hexagonal niobium disilicide (NbSi₂) [P6₂22], Na_Si, chemical potentials bounded by the elemental phases or spontaneous vacancy formation, competing compounds not considered; PBEsol on r2SCAN geometries (remark: not checked against measurements); solution energy (Nb-rich, Na from bulk Na) 2.55 eV; solution energy (Si-rich, Na from bulk Na) 3.54 eV
clean Mo(110) surface, Si atom (bonded to F and 3 C) of intact adsorbed SiMe3F, coverage = 0.89/nm2; r2SCAN+rVV10 (remark: at best metastable, as a reacted form is lower); bond length Si-F 1.65 Å; bond length Si-C 1.85 Å; height above the adsorbate-free surface's top heavy atom 3.8 Å
gas-phase ligand-exchange reaction TiF₄ + SiCl(CH₃)₃ → TiClF₃ + SiF(CH₃)₃; ωB97M-V//ωB97X-D3(BJ) (remark: not checked against measurements); reaction enthalpy at 298 K -9.9 kJ/mol; Gibbs energy of reaction at 100 °C and 1 bar -14.6 kJ/mol; Gibbs energy of reaction at 200 °C and 1 bar -15.7 kJ/mol; Gibbs energy of reaction at 300 °C and 1 bar -16.9 kJ/mol; Gibbs energy of reaction at 400 °C and 1 bar -18.0 kJ/mol
Si(100)-(2×1), with one H on each dimer atom, band of the bend of CH bonded to two C and Si (mixed with the bend of CH bonded to two C; C-C stretch of CH bonded to two C; the 3rd highest in wavenumber of 3 such; one mode per cell) at the reacting site after the step Si-H* + CoCp2 → Si-C5H5* + CoH(C5H5), 1.2 nm² cell; rev-vdW-DF2 (remark: the product may have lower forms); harmonic wavenumber 927 cm-1
diamond(100)-(2×1), with one H on each dimer atom, etch step (*C)2(*CH)CH + HCl(g) → (*C)2CHCl + *CH2 (HCl breaking the C-C dimer bond), 1.01 nm² cell; r2SCAN+rVV10; length of the new C-Cl bond in the product 1.88 Å; length of the new C-H bond in the product 1.07 Å
clean AlN(10-10) surface, surface Al atom (bonded to H and 3 N; 0.1 Å below the adsorbate-free surface's top heavy atom) beside intact adsorbed SiH3(NMe2), coverage = 1.08/nm2; r2SCAN on r2SCAN+rVV10 geometries (remark: at best metastable, as a reacted form is lower); Bader charge of Al (ground state) 2.36 e; Bader charge of Al (with the core hole, counting its charge) 2.58 e
reconstructed, initially unterminated m-HfO₂(001) with 2 Cl substituting for each O (2.8 per nm²), recoil ejection of HfCl from the surface, Hf at z_top − 3.62 Å (z_top = highest atom), HfCl kicked as one unit along the outward normal with its shared ligands, bonded to the surface via 5 Hf-O, 1 Hf-Cl and 1 Cl-Hf, A = 1.06 nm², T = 0 K, 25.31 eV recoil, single trajectory; r2SCAN molecular dynamics; gain in potential energy (at 97.28 fs) 12.65 eV; gain in potential energy (at 116.19 fs) 14.20 eV; gain in potential energy (at 136.16 fs) 15.21 eV; gain in potential energy (at 160.57 fs) 15.92 eV; gain in potential energy (at 185.43 fs) 16.30 eV; gain in potential energy (at 217.41 fs) 16.71 eV
alpha-quartz silica, Hg_Si, charge -1, spin 1/2, about C2 symmetry, nucleus: Si with 4 O at 1.59 to 1.63 Å, 3.21 Å from the atom with the most spin, mean of 2 alike; HSE06 (remark: the isotropic part lacks core polarization); principal ²⁹Si hyperfine value (smallest in size) 5.55 MHz; principal ²⁹Si hyperfine value (middle in size) 7.57 MHz; principal ²⁹Si hyperfine value (largest in size) 7.87 MHz
4H-silicon carbide, Ti_Si–Cᵢ center, 4H polytype, charge -2, on the Si site with 4 C at 1.88 to 1.89 Å and the C site with 4 Si at 1.88 to 1.90 Å, atom: Si with 5 C at 1.85 to 1.95 Å, 1.9 Å from the defect; r2SCAN; Bader charge of Si (ground state) 2.79 e; change in the Bader charge of Si (from the perfect crystal) 0.06 e
zinc-blende BP, Cu on B's site, charge -2, no free-carrier scattering, 1e20 defects/cm³; HSE06 (partly with r2SCAN force constants) + T-matrix and Boltzmann transport (remark: the same calculation in r2SCAN missed its lab check on dopants that give free carriers; from a small supercell, whose images affect the defect strongly); lattice thermal conductivity at 300 K (with only the defect's mass change) 202 W/(m K); lattice thermal conductivity at 300 K (with only the defect's force-constant change) 272 W/(m K)
amorphous In-Ga oxide (In:Ga = 1:5), O atom (bonded to 3 Ga; 2.73 Å from the defect) at an O vacancy holding one H (charge -1; as H on metal; the missing O was bonded to 3 Ga; nearest metals Ga at 1.4 Å, Ga at 1.9 Å, Ga at 2.0 Å, Ga at 3.2 Å and Ga at 3.5 Å); HSE06 on r2SCAN geometries (remark: such values missed their lab check; a learned potential made the glass; metals trap two of the electrons, and in HSE06 such forms are almost never as stable as charge +1); quadrupole coupling C_Q of ¹⁷O 5.46 MHz
wet-etch step in which H₂O₂ cleaves the Al-N bond of Al(OH)₂(H₂O)-NHAl(OH)₂(H₂O), a cluster representing AlN, in water without breaking its own O-O bond, 3 extra explicit H2O, [etchant] = 1 M, incoming ligand coordinates to the metal first; PBE0-D3(BJ)/SMD//B3LYP-D4 (remark: this method missed its lab check; the metal has fewer neighbors than in many solids, so may react far more easily than its film; the metal may hold too few waters; ωB97M-V's barriers on metals are below measured ones; forms with a further bridge, which can be much lower, were left out); log10 of the Eyring rate per bond in s⁻¹ (25 °C, 1 mol/L of etchant) 1.0